DFT results

Crystal & Symmetry & System & Functional & Result \\
\hline
NaHgF3 & R3c & (11-20) surface, 5.9 Å film & hybrid DFT (HSE06) & γ_surf 0.3 J m-2 \\
O1-nickel(IV) oxide & - & scandium substituting for nickel, 1 in 9 & r2SCAN+D3(BJ) & lattice parameter a 2.815 Å; average of the 6 shortest interatomic distances from the doping site 2.049 Å; ΔV_atom/V_atom 2.244 % \\